According to r2SCAN+rVV10 on rev-vdW-DF2 geometries, an ordered monolayer of the thiol C2H6S (R-SH → RS* + H*, R = ethyl, H* on a surface anion) on bare monoclinic WO3(001) (3.69 molecules per nm², 2 per cell) (remark: not checked against measurements; protons moved, so the layer isn't quite the equation's product) has a ΔE$_{rxn}$ per molecule (vs uncoated surface + gas, negative if favourable) of -1.19 eV.
According to optB88-vdW on rev-vdW-DF2 geometries, an ordered monolayer of the phosphonic acid C8H19O3P (R-PO(OH)2 → RPO3H* + H*, R = octyl, H* on a surface anion) on clean anatase TiO$_{2}$(101) surface (2.58 × 10¹⁴ molecules/cm², 1 per cell) (remark: not checked against measurements) has a ΔE$_{rxn}$ per molecule (vs uncoated surface + gas, negative if favourable) of -3.20 eV.
At the rev-vdW-DF2 level, an ordered monolayer of the carboxylic acid C13H26O2 (R-COOH → RCOO* + ½ H2, R = dodecyl) on clean Cu(111) (3.64 × 10¹⁴ molecules/cm², 1 per cell) (remark: not checked against measurements) shows a ΔE$_{rxn}$ per molecule (vs uncoated surface + gas, negative if favourable) of -1.52 eV, a grafting energy per unit area from the vapour onto the ungrafted surface (negative = favourable) of -5.5 eV/nm² and a φ (uncoated substrate) of 5.07 eV.
At the rev-vdW-DF2 level, an ordered monolayer of the sulfonic acid C10H5F17O3S (R-SO3H → RSO3* + H*, R = 1H,1H,2H,2H-perfluorodecyl, H* on a surface anion) on clean α-Al$_{2}$O$_{3}$(0001) surface (3.41 × 10¹⁴ molecules/cm², 2 per cell) (remark: not checked against measurements) shows a ΔE$_{rxn}$ per molecule (vs uncoated surface + gas, negative if favourable) of -3.35 eV and a grafting energy per unit area from the vapour onto the ungrafted surface (negative = favourable) of -11.4 eV/nm².